Compound & Case & Method & Remark & Result \\
\hline
wet-etch step in which aqueous NH₂O⁻ breaks the Si-O bond of the SiO₂ cluster model Si(OH)F₂-OSiH₃ & 3 additional explicit water molecules, 1 M etchant, associative mechanism & ωB97M-V/SMD//B3LYP-D4 & this method missed its lab check & Gibbs free energy of association of the separated reactants into the reactant complex at 25 °C -43.7 kJ/mol; free energy of TS1 with respect to the isolated reactants at 25 °C (Si–O formation with 2 H transfers) -0.8 kJ/mol; G_rel of the 1st intermediate (adduct, T = 25 °C, referenced to separated reactants) -67.3 kJ/mol; Gibbs energy at 25 °C of the second transition state, where the silicon–oxygen bond forms, referenced to infinitely separated reactants -22.2 kJ/mol; Gibbs free energy of the second intermediate (adduct) relative to the separated reactants at 25 °C -34.5 kJ/mol; ΔG‡ for Si-O bond cleavage via TS3 measured from the separated reactants at 25 °C 6.9 kJ/mol \\
aqueous cleavage of the Si-N bond of Si(OPO(OH)2)(OH)2-NHSiH3 (a cluster model of nitride in phosphoric acid) by H3PO4 & 3 additional explicit water molecules, 1 M etchant, associative mechanism & LC-ωPBE-D3(BJ)/SMD//B3LYP-D4 & this method missed its lab check & Gibbs free energy of association of the separated reactants into the reactant complex at 25 °C -7.8 kJ/mol; free energy of TS1 with respect to the isolated reactants at 25 °C (Si–O formation with 2 H transfers) 3.2 kJ/mol; relative Gibbs energy of the intermediate adduct (25 °C, separated reactants taken as zero) -37.0 kJ/mol; ΔG_TS2 relative to the free reactants (Si-N breaking, T = 25 °C) -2.5 kJ/mol; free energy of the product complex with respect to the isolated reactants at 25 °C -75.4 kJ/mol \\
aqueous Si-Ge scission with F⁻ as the etching species (SiH₂(OH)-GeH₃ cluster for SiGe) & 3 additional explicit water molecules, 1 M etchant, associative mechanism & PBE0-D3(BJ)/SMD//B3LYP-D4 & this method missed its lab check & Gibbs free energy of association of the separated reactants into the reactant complex at 25 °C 19.6 kJ/mol; G_rel of the 1st intermediate (adduct, T = 25 °C, referenced to separated reactants) 34.8 kJ/mol; ΔG_TS2 relative to the free reactants (Si-Ge breaking, T = 25 °C) 37.3 kJ/mol; Gibbs free energy of the second intermediate (bond cleaved, new group on the central atom) relative to the separated reactants at 25 °C 26.7 kJ/mol; ΔG‡ for H transfer via TS3 measured from the separated reactants at 25 °C 27.7 kJ/mol; free energy of the product complex with respect to the isolated reactants at 25 °C -38.1 kJ/mol \\
the aqueous cleavage of the Si-O bond of Si(C2H5)(OH)2-OSiH3 (a cluster model of a low-k film or a silane's monolayer) by HF2⁻ & 3 further explicit waters, etchant at 1 mol/L, associative path & PBE0-D3(BJ)/SMD//B3LYP-D4 & this method missed its lab check & Gibbs free energy of association of the separated reactants into the reactant complex at 25 °C 10.5 kJ/mol; G_rel of the 1st TS (forming Si–F bond, 25 °C, zero at separated reactants) 66.1 kJ/mol; relative Gibbs energy of the intermediate adduct (25 °C, separated reactants taken as zero) 54.3 kJ/mol; Gibbs free energy of TS2 (Si–O bond cleavage with H transfer) relative to the separated reactants at 25 °C 68.2 kJ/mol; free energy of the product complex with respect to the isolated reactants at 25 °C 15.8 kJ/mol \\
wet chemical oxidation of the Ge-Si bond in SiGe (cluster model Ge(OH)₃-SiH₃) by aqueous H₂O₂ & 3 additional explicit water molecules, 1 M etchant, stepwise oxidation & ωB97M-V/C-PCM//B3LYP-D4 & this method missed its lab check & Gibbs free energy of association of the separated reactants into the reactant complex at 25 °C 13.6 kJ/mol; free energy of TS1 with respect to the isolated reactants at 25 °C (Si–O formation with 2 H transfers) 70.8 kJ/mol; Gibbs free energy change from the isolated reactants to the first intermediate, in which the bond remains intact, at 25 °C 69.9 kJ/mol; Gibbs free energy of TS2 (Ge–Si bond cleavage with H transfer) relative to the separated reactants at 25 °C 76.7 kJ/mol; Gibbs free energy of the second intermediate (bond cleaved, nothing in its place) relative to the separated reactants at 25 °C -27.1 kJ/mol; TS3 free energy relative to the reactants at infinite separation (Si-O bond-forming step with H transfer, T = 25 °C) 32.3 kJ/mol \\
wet-etch step in which aqueous OH⁻ breaks the Ga-As bond of the GaAs cluster model GaCl₂(H₂O)-AsH₂ & 3 extra explicit H2O, [etchant] = 1 M, hydrolysis pathway & r²SCAN-D4/SMD//B3LYP-D4 & this method missed its lab check; includes the metal's uptake of water; the metal may hold too few waters & Gibbs free energy of association of the separated reactants into the reactant complex at 25 °C -62.1 kJ/mol; Gibbs energy of the first transition state relative to the separated reactants (Ga-As breaks, 25 °C) 40.4 kJ/mol; Gibbs energy of the intermediate relative to the separated reactants (with the bond broken and no new group other than water on the metal, 25 °C) 11.6 kJ/mol; free energy of the product complex with respect to the isolated reactants at 25 °C -57.6 kJ/mol \\
wet chemical oxidation of the In-As bond in InAs (cluster model In(OH)₂(H₂O)-AsH₂) by aqueous Br₂ & 3 additional explicit water molecules, 1 M etchant, stepwise oxidation & LC-ωPBE-D3(BJ)/SMD//B3LYP-D4 & this method missed its lab check; includes the metal's uptake of water; the metal may hold too few waters & Gibbs free energy of association of the separated reactants into the reactant complex at 25 °C 13.0 kJ/mol; Gibbs energy of the intermediate relative to the separated reactants (with the bond whole and no new group other than water on the metal after the oxidant has split, 25 °C) -172.2 kJ/mol; free energy of the product complex with respect to the isolated reactants at 25 °C -259.0 kJ/mol \\
reaction in water of the HF₂⁻ anion with the silicon nitride model compound Si(NHSiH₃)F₂-NHSiH₃ to break the Si–N bond & 3 additional explicit water molecules, 1 M etchant, associative mechanism & PBE0-D3(BJ)/SMD//B3LYP-D4 & this method missed its lab check & Gibbs free energy of association of the separated reactants into the reactant complex at 25 °C 24.9 kJ/mol; G_rel of the 1st TS (forming Si–F bond, 25 °C, zero at separated reactants) 34.5 kJ/mol; G_rel of the 1st intermediate (adduct, T = 25 °C, referenced to separated reactants) 1.8 kJ/mol; ΔG(TS2, 2 H transfers) vs. separated reactants at 25 °C 16.8 kJ/mol; Gibbs free energy of the second intermediate (adduct) relative to the separated reactants at 25 °C 10.0 kJ/mol; free-energy change at 25 °C on going from the isolated reactants to the third transition state (formation of the Si-F bond) 30.2 kJ/mol \\
acidic hydrolysis of the SiC or SiCO cluster model Si(OH)₃-CH₂SiH₃ at its Si–C bond by H₃O⁺ in the aqueous phase & 4 additional explicit water molecules, 1 M etchant, direct pathway without adduct formation & ωB97M-V/C-PCM//B3LYP-D4 & this method missed its lab check; probably too high, as the hydronium must stay beside the bond & Gibbs free energy of association of the separated reactants into the reactant complex at 25 °C 20.0 kJ/mol; relative Gibbs free energy of transition state 1 (H transfer, 25 °C, separated reactants = 0) 156.8 kJ/mol; ΔG(INT) vs. separated reactants (bond intact, 25 °C) 124.9 kJ/mol; Gibbs energy of the second transition state relative to the separated reactants (Si-O forms, Si-C breaks and H transfer, 25 °C) 139.3 kJ/mol; free energy of the product complex with respect to the isolated reactants at 25 °C -45.4 kJ/mol \\
HCl-mediated Ti–O bond scission in the TiO₂ model cluster Ti(OH)₂F-OTi(OH)₃ in water & 3 extra explicit H2O, [preassociated etchant] = 1 M, via initial coordination of the entering group to the metal & ωB97M-V/C-PCM//B3LYP-D4 & this method missed its lab check; includes the metal's uptake of water; the metal may hold too few waters; forms with a further bridge, which can be much lower, were left out & Gibbs free energy of association of the separated reactants into the reactant complex at 25 °C -24.0 kJ/mol; G_rel of the 1st TS (forming Ti–Cl bond, 25 °C, zero at separated reactants) 4.7 kJ/mol; relative Gibbs energy of intermediate 1 (bond intact, new group other than H2O on the metal center, 25 °C, separated reactants = 0) -24.2 kJ/mol; relative free energy of the second transition structure (H transfer) at 25 °C, with the sum of the isolated reactants set to zero 1.4 kJ/mol; Gibbs free energy of the second intermediate (bond intact, new non-water ligand on the metal) relative to the separated reactants at 25 °C -1.3 kJ/mol; ΔG‡ for Ti-O bond cleavage via TS3 measured from the separated reactants at 25 °C 6.1 kJ/mol \\
the aqueous oxidation of the Si-Si bond of SiH2(OH)-SiH2PH2 (a cluster model of phosphorus-doped silicon) by HO2⁻ & 3 further explicit waters, etchant at 1 mol/L, multistep oxidation & r²SCAN-D4/SMD//B3LYP-D4 & this method missed its lab check & Gibbs free energy of association of the separated reactants into the reactant complex at 25 °C -18.8 kJ/mol; G_rel of the 1st TS (forming Si–O bond, 25 °C, zero at separated reactants) 18.1 kJ/mol; relative Gibbs energy of the intermediate adduct (25 °C, separated reactants taken as zero) -4.1 kJ/mol; Gibbs energy at 25 °C of the second activated complex (formation of Si–O, scission of Si–Si and O–O, transfer of hydrogen) taking the separated reactants as zero -19.8 kJ/mol; free energy of the product complex with respect to the isolated reactants at 25 °C -536.0 kJ/mol \\
splitting of Si(OSiH₃)₂F-OSiH₃ (SiO₂ model cluster) at the Si–O bond by H₂O₂ (its O–O bond remaining unbroken) under aqueous conditions & 3 additional explicit water molecules, 1 M etchant, associative mechanism & LC-ωPBE-D3(BJ)/SMD//B3LYP-D4 & this method missed its lab check & Gibbs free energy of association of the separated reactants into the reactant complex at 25 °C 34.4 kJ/mol; G_rel of the 1st intermediate (adduct, T = 25 °C, referenced to separated reactants) 59.5 kJ/mol; relative free energy of the second transition structure (H transfer) at 25 °C, with the sum of the isolated reactants set to zero 76.7 kJ/mol; Gibbs free energy of the second intermediate (adduct) relative to the separated reactants at 25 °C 76.9 kJ/mol; ΔG‡ for Si-O bond cleavage via TS3 measured from the separated reactants at 25 °C 86.6 kJ/mol; free energy of the product complex with respect to the isolated reactants at 25 °C 63.2 kJ/mol \\
HF-mediated Hf–O bond scission in the HfO₂ model cluster Hf(OH)₃-OHf(OH)₃ in water & plus 3 explicit H2O, etchant conc. 1 M, route beginning with attachment of the incoming group to the metal & LC-ωPBE-D3(BJ)/SMD//B3LYP-D4 & this method missed its lab check; includes the metal's uptake of water; the metal may hold too few waters; forms with a further bridge, which can be much lower, were left out & Gibbs free energy of association of the separated reactants into the reactant complex at 25 °C -87.3 kJ/mol; G_rel of the 1st TS (forming Hf–F bond, 25 °C, zero at separated reactants) -68.9 kJ/mol; Gibbs free energy of the intermediate (bond intact, new non-water ligand on the metal) relative to the separated reactants at 25 °C -150.4 kJ/mol; Gibbs free energy of TS2 (Hf–O bond cleavage with H transfer) relative to the separated reactants at 25 °C -93.3 kJ/mol; free energy of the product complex with respect to the isolated reactants at 25 °C -109.1 kJ/mol \\
aqueous hydrolysis of Si(OH)F₂-OH at the Si–O linkage & associative mechanism, in pure water, 3 extra water molecules treated explicitly & ωB97M-V/C-PCM//B3LYP-D4 & this method missed its lab check & Gibbs free energy of association of the separated reactants into the reactant complex at 25 °C 5.7 kJ/mol; G_rel of the 1st TS (forming Si–O bond, 25 °C, zero at separated reactants) 28.0 kJ/mol; relative Gibbs energy of the intermediate adduct (25 °C, separated reactants taken as zero) 20.0 kJ/mol; Gibbs energy change from the separated reactants to transition state 2 (Si–O bond scission accompanied by 2 hydrogen transfers) at 25 °C 75.3 kJ/mol; free energy of the product complex with respect to the isolated reactants at 25 °C 5.9 kJ/mol \\
aqueous H₂O₂ oxidation, with HCl participating, of the Ge–Si bond in a cluster mimicking SiGe (Ge(SiH₃)(OH)₂-SiH₃) & nonconcerted oxidation, 3 additional explicit H₂O, 1 M preformed etchant complex & ωB97M-V/C-PCM//B3LYP-D4 & this method missed its lab check & Gibbs free energy of association of the separated reactants into the reactant complex at 25 °C -3.4 kJ/mol; Gibbs energy of the first transition state relative to the separated reactants (Si-O forms, Ge-Si breaks and 2 H transfers, 25 °C) 75.7 kJ/mol; free energy of the bond-cleaved intermediate (no replacement group bound) with respect to the isolated reactants at 25 °C -13.4 kJ/mol; Gibbs energy of the second transition state relative to the separated reactants (Ge-O forms, O-O breaks and 2 H transfers, 25 °C) 48.8 kJ/mol; free energy of the product complex with respect to the isolated reactants at 25 °C -449.5 kJ/mol \\
aqueous-phase Si–Si bond scission in the Si(SiH₃)(OH)₂-SiH₃ cluster model of Si through acid hydrolysis by H₃O⁺ & 3 additional explicit water molecules, 1 M etchant, direct pathway without adduct formation & DLPNO-CCSD(T)/CBS//B3LYP-D4 plus ωB97M-V/SMD solvation & this method missed its lab check; probably too high, as the hydronium must stay beside the bond & Gibbs free energy of association of the separated reactants into the reactant complex at 25 °C 32.3 kJ/mol; G(TS) − G(separated reactants) at 25 °C for forming Si-O, breaking Si-Si and transferring 3 H 150.5 kJ/mol; free energy of the product complex with respect to the isolated reactants at 25 °C -62.9 kJ/mol \\
aqueous oxidation of the Si-Si bond of SiH2-SiH2 in the ring SiH2(SiH2)3 (a cluster model of amorphous silicon) by H2O2 & oxidation by a one-step mechanism, 1 mol dm⁻³ etchant, 3 explicit water molecules added & LC-ωPBE-D3(BJ)/SMD//B3LYP-D4 & this method missed its lab check & Gibbs free energy of association of the separated reactants into the reactant complex at 25 °C 27.9 kJ/mol; Gibbs energy of the transition state relative to the separated reactants (2 Si-O bonds form, Si-Si breaks, O-O breaks and 3 H transfers, 25 °C) 137.2 kJ/mol; free energy of the product complex with respect to the isolated reactants at 25 °C -498.1 kJ/mol \\
aqueous reaction of HF₂⁻ and NH₄⁺ with Si(OH)₃-NH₂ (a model cluster for Si3N4) that breaks the Si–N bond & with 3 extra water molecules treated explicitly, 1 mol L⁻¹ preassembled etchant, via an associative pathway & LC-ωPBE-D3(BJ)/SMD//B3LYP-D4 & this method missed its lab check & Gibbs free energy of association of the separated reactants into the reactant complex at 25 °C 1.3 kJ/mol; G_rel of the 1st TS (forming Si–F bond, 25 °C, zero at separated reactants) 20.4 kJ/mol; relative Gibbs energy of the intermediate adduct (25 °C, separated reactants taken as zero) -32.1 kJ/mol; ΔG_TS2 relative to the free reactants (Si-N breaking, T = 25 °C) -10.3 kJ/mol; free energy of the product complex with respect to the isolated reactants at 25 °C -41.1 kJ/mol \\
aqueous cleavage of the Si-H bond of Si(OSiH3)(SiH3)(OH)-H (a cluster model of silicon with oxygen) by water & associative mechanism, in pure water, 3 extra water molecules treated explicitly & r²SCAN-D4/SMD//B3LYP-D4 & this method missed its lab check & Gibbs free energy of association of the separated reactants into the reactant complex at 25 °C 10.7 kJ/mol; free energy of TS1 with respect to the isolated reactants at 25 °C (Si–O formation with 2 H transfers) 70.9 kJ/mol; relative Gibbs energy of the intermediate adduct (25 °C, separated reactants taken as zero) 71.5 kJ/mol; G(TS2) − G(separated reactants) for the Si–H bond-breaking and H-transfer step at 25 °C 67.7 kJ/mol; free energy of the product complex with respect to the isolated reactants at 25 °C -79.5 kJ/mol \\
the aqueous oxidation of the Si-Si bond of SiH2(SiH3)-SiH3 (a cluster model of silicon) by H2O2 & 3 further explicit waters, etchant at 1 mol/L, multistep oxidation & ωB97M-V/SMD//B3LYP-D4 & this method missed its lab check & Gibbs free energy of association of the separated reactants into the reactant complex at 25 °C 31.2 kJ/mol; free energy of TS1 with respect to the isolated reactants at 25 °C (Si–O formation with 2 H transfers) 111.8 kJ/mol; ΔG(INT) vs. separated reactants (bond intact, 25 °C) 110.9 kJ/mol; Gibbs energy at 25 °C of the second activated complex (formation of Si–O, scission of Si–Si and O–O, transfer of hydrogen) taking the separated reactants as zero 134.6 kJ/mol; free energy of the product complex with respect to the isolated reactants at 25 °C -462.1 kJ/mol \\
H₂SO₄-induced rupture of the Zn–O bond of Zn(OH)(H₂O)₂–OZn(OH)(H₂O)₂ in aqueous medium (cluster representing an oxide of In, Ga, Zn or Sn, like IGZO or ITO) & 3 extra explicit H2O, [preassociated etchant] = 1 M, via initial coordination of the entering group to the metal & r²SCAN-D4/SMD//B3LYP-D4 & this method missed its lab check; includes the metal's uptake of water; the metal may hold too few waters; forms with a further bridge, which can be much lower, were left out & Gibbs free energy of association of the separated reactants into the reactant complex at 25 °C -109.6 kJ/mol; G_rel of the 1st TS (forming Zn–O bond, 25 °C, zero at separated reactants) -101.5 kJ/mol; Gibbs free energy of the intermediate (bond intact, new non-water ligand on the metal) relative to the separated reactants at 25 °C -117.2 kJ/mol; Gibbs free energy of TS2 (Zn–O bond cleavage with H transfer) relative to the separated reactants at 25 °C -83.3 kJ/mol; free energy of the product complex with respect to the isolated reactants at 25 °C -97.2 kJ/mol \\
aqueous-phase H₂O₂ oxidation of the Ge-H bond in the Ge(GeH₃)₂F-H cluster model of Ge & 3 additional explicit water molecules, 1 M etchant, stepwise oxidation & ωB97M-V/SMD//B3LYP-D4 & this method missed its lab check & Gibbs free energy of association of the separated reactants into the reactant complex at 25 °C 25.9 kJ/mol; relative Gibbs energy of the intermediate adduct (25 °C, separated reactants taken as zero) 70.5 kJ/mol; free energy of the product complex with respect to the isolated reactants at 25 °C -359.7 kJ/mol \\
the aqueous cleavage of the Si-N bond of Si(NH2)F2-N(SiH3)2 (a cluster model of silicon nitride) by F⁻ & 3 further explicit waters, etchant at 1 mol/L, associative path & ωB97M-V/SMD//B3LYP-D4 & this method missed its lab check & Gibbs free energy of association of the separated reactants into the reactant complex at 25 °C 26.4 kJ/mol; G_rel of the 1st TS (forming Si–F bond, 25 °C, zero at separated reactants) 43.4 kJ/mol; G_rel of the 1st intermediate (adduct, T = 25 °C, referenced to separated reactants) -13.7 kJ/mol; Gibbs free energy of TS2 (Si–O bond formation and 2 H transfers) relative to the separated reactants at 25 °C 44.4 kJ/mol; Gibbs free energy of the second intermediate (adduct) relative to the separated reactants at 25 °C -40.8 kJ/mol; free energy of adduct intermediate IM3 with respect to the isolated reactants at 25 °C 24.5 kJ/mol \\
Si-O bond cleavage in Si(OH)₂F-OH by H₃PO₄ in aqueous solution & 3 additional explicit water molecules, 1 M etchant, associative mechanism & ωB97M-V/SMD//B3LYP-D4 & this method missed its lab check & Gibbs free energy of association of the separated reactants into the reactant complex at 25 °C 15.7 kJ/mol; G_rel of the 1st TS (forming Si–O bond, 25 °C, zero at separated reactants) 34.9 kJ/mol; G_rel of the 1st intermediate (adduct, T = 25 °C, referenced to separated reactants) 29.4 kJ/mol; Gibbs free energy of the second intermediate (adduct) relative to the separated reactants at 25 °C 32.9 kJ/mol; ΔG‡ for Si-O bond cleavage via TS3 measured from the separated reactants at 25 °C 41.6 kJ/mol; free energy of the product complex with respect to the isolated reactants at 25 °C 16.5 kJ/mol \\
Ge-F cleavage by OH⁻(aq) in Ge(OH)₃-F & 3 additional explicit water molecules, 1 M etchant, associative mechanism & r²SCAN-D4/SMD//B3LYP-D4 & this method missed its lab check & Gibbs free energy of association of the separated reactants into the reactant complex at 25 °C -25.5 kJ/mol; free energy of TS1 with respect to the isolated reactants at 25 °C (Ge–O formation with 2 H transfers) -3.7 kJ/mol; relative Gibbs energy of the intermediate adduct (25 °C, separated reactants taken as zero) -54.8 kJ/mol; ΔG_TS2 relative to the free reactants (Ge-F breaking, T = 25 °C) -36.8 kJ/mol; free energy of the product complex with respect to the isolated reactants at 25 °C -52.7 kJ/mol \\
the aqueous cleavage of the Si-O bond of Si(CH3)(OH)2-OSiH3 (a cluster model of a low-k organosilicate) by water (helped by H2SO4) & 3 further explicit waters, etchant at 1 mol/L, its parts already together, associative path & r²SCAN-D4/SMD//B3LYP-D4 & this method missed its lab check & Gibbs free energy of association of the separated reactants into the reactant complex at 25 °C 14.0 kJ/mol; G_rel of the 1st TS (forming Si–O bond, 25 °C, zero at separated reactants) 70.3 kJ/mol; G_rel of the 1st intermediate (adduct, T = 25 °C, referenced to separated reactants) 63.3 kJ/mol; relative free energy of the second transition structure (H transfer) at 25 °C, with the sum of the isolated reactants set to zero 65.5 kJ/mol; Gibbs free energy of the second intermediate (adduct) relative to the separated reactants at 25 °C 68.9 kJ/mol; G(TS3, Si-O breaking + H transfer) − G(separated reactants) at 25 °C 74.3 kJ/mol \\
aqueous cleavage of the B-O bond of B(OH)2-OPO(OH)2 (a cluster model of borophosphosilicate glass) by HF2⁻ & 3 additional explicit water molecules, 1 M etchant, associative mechanism & LC-ωPBE-D3(BJ)/SMD//B3LYP-D4 & this method missed its lab check & Gibbs free energy of association of the separated reactants into the reactant complex at 25 °C -27.4 kJ/mol; activation free energy ΔG‡ from the isolated reactants to TS1 at 25 °C (H transfer with formation of the B-F bond) 7.4 kJ/mol; relative Gibbs energy of the intermediate adduct (25 °C, separated reactants taken as zero) -28.0 kJ/mol; ΔG_TS2 relative to the free reactants (B-O breaking, T = 25 °C) -6.4 kJ/mol; free energy of the product complex with respect to the isolated reactants at 25 °C -32.6 kJ/mol \\
acid hydrolysis of the Si–O bond in the SiO₂ cluster model Si(OH)₂F-OSiH₃ by aqueous H₃O⁺ & 1 further explicit water, etchant at 1 mol/L, associative path & DLPNO-CCSD(T)/CBS//B3LYP-D4 plus ωB97M-V/SMD solvation & this method missed its lab check; with so few waters the separated reactants lie too high, so the etchant seems too reactive & Gibbs free energy of association of the separated reactants into the reactant complex at 25 °C 26.0 kJ/mol; relative Gibbs energy of the intermediate adduct (25 °C, separated reactants taken as zero) 77.9 kJ/mol; free energy of the product complex with respect to the isolated reactants at 25 °C 49.9 kJ/mol \\
Si(CH₃)₃–CH₃ + OH⁻(aq) (Si–C cleavage, low-k SiCOH cluster model) & 3 additional explicit water molecules, 1 M etchant, direct pathway without adduct formation & PBE0-D3(BJ)/SMD//B3LYP-D4 & this method missed its lab check & Gibbs free energy of association of the separated reactants into the reactant complex at 25 °C 28.1 kJ/mol; Gibbs energy of the transition state relative to the separated reactants (Si-O forms, Si-C breaks and 2 H transfers, 25 °C) 182.9 kJ/mol; free energy of the product complex with respect to the isolated reactants at 25 °C -71.8 kJ/mol \\
H₃PO₄-mediated Ge–Si bond scission in the SiGe model cluster Ge(SiH₃)(OH)₂-SiH₃ in water & 3 additional explicit water molecules, 1 M etchant, direct pathway without adduct formation & LC-ωPBE-D3(BJ)/SMD//B3LYP-D4 & this method missed its lab check & Gibbs free energy of association of the separated reactants into the reactant complex at 25 °C 14.8 kJ/mol; ΔG of the intermediate vs. separated reactants (bond broken, new group bound to the center, 25 °C) 161.4 kJ/mol; ΔG(TS2, 2 H transfers) vs. separated reactants at 25 °C 163.3 kJ/mol; free energy of the product complex with respect to the isolated reactants at 25 °C -7.8 kJ/mol \\
NH₃-assisted SiF₃-NHSiH₃ + H2O reaction (aqueous Si–N cleavage, silicon nitride cluster model) & 3 additional explicit water molecules, 1 M etchant, associative mechanism & r²SCAN-D4/SMD//B3LYP-D4 & this method missed its lab check & Gibbs free energy of association of the separated reactants into the reactant complex at 25 °C 20.1 kJ/mol; G_rel of the 1st intermediate (adduct, T = 25 °C, referenced to separated reactants) -0.1 kJ/mol; Gibbs free energy of the second intermediate (adduct) relative to the separated reactants at 25 °C -43.0 kJ/mol; ΔG‡ for H transfer via TS3 measured from the separated reactants at 25 °C -17.3 kJ/mol; free energy of adduct intermediate IM3 with respect to the isolated reactants at 25 °C -20.7 kJ/mol; Gibbs free energy of the fourth intermediate (adduct) relative to the separated reactants at 25 °C -17.9 kJ/mol \\
the aqueous cleavage of the Si-Cl bond of SiCl(OH)2-Cl by HF & 3 further explicit waters, etchant at 1 mol/L, associative path & ωB97M-V/C-PCM//B3LYP-D4 & this method missed its lab check & Gibbs free energy of association of the separated reactants into the reactant complex at 25 °C 20.4 kJ/mol; free energy of TS1 with respect to the isolated reactants at 25 °C (Si–F formation with 2 H transfers) 48.9 kJ/mol; relative Gibbs energy of the intermediate adduct (25 °C, separated reactants taken as zero) -0.1 kJ/mol; ΔG_TS2 relative to the free reactants (Si-Cl breaking, T = 25 °C) -0.5 kJ/mol; free energy of the product complex with respect to the isolated reactants at 25 °C -27.5 kJ/mol \\